We ran HSE06 on r2SCAN geometries on a Zn atom (neighbours O at 1.94, 2.06 and 2.12 Å; H at 1.54 Å; nearest metal Zn at 2.95 Å; 1.54 Å from the defect) at interstitial H (charge -1; as H on metal; nearest metals Zn at 1.5 Å, Zn at 1.9 Å, Zn at 2.3 Å, In at 2.7 Å and Zn at 3.3 Å) in In-Ga-Zn oxide (amorphous, 2:1:2 metal atomic ratio) (remark: such values missed their lab check; a learned potential made the glass; usually not the lowest form at this charge; includes a lasting rearrangement of the glass) and found that its quadrupole coupling C_Q of ⁶⁷Zn is -39.5 MHz and its field-gradient asymmetry η is 0.52. When a Zn atom (bonded to 4 O; 3.63 Å from the defect) at an O vacancy (charge 0; the missing O was bonded to 2 In, 1 Ga and 1 Zn; nearest metals In at 1.9 Å, In at 2.2 Å, Ga at 2.4 Å, Zn at 3.0 Å and Zn at 3.4 Å) in amorphous In-Ga-Zn oxide (In:Ga:Zn = 2:1:3) is calculated with HSE06 on r2SCAN geometries (remark: such values missed their lab check; a learned potential made the glass; includes a lasting rearrangement of the glass; the sign means little, as η is near 1), the quadrupole coupling C_Q of ⁶⁷Zn is 12.9 MHz.